According to PBE, a (001) slab of galena (PbS) (Fm-3m, no. 225) (film thickness 5.9 Å) has an EA of 2.82 eV. In the lab, PbS (Fm-3m) shows an electron affinity of 4.6 eV (300 K).

According to PBEsol, a (010) slab of orthorhombic Pb3HgSeTe3 (Amm2, no. 38) (film thickness 18.2 Å) has a calculated band gap Eg of 0.45 eV.